First-principles data

| compound | symmetry | functional | remark | mixing enthalpy with respect to R3m BiSbSeTe₂ and R3m BiSbSTe₂ [meV atom⁻¹] |
|---|---|---|---|---|
| Bi3 S2 Sb3 Se1 Te6 | Cm, monoclinic | revPBE+D3(BJ) | doubtful: it includes the strain energy of another functional's geometry | 2.788 |
| Bi3 S1 Sb3 Se2 Te6 | Cm, monoclinic | PBE+D3(BJ) | - | 2.585 |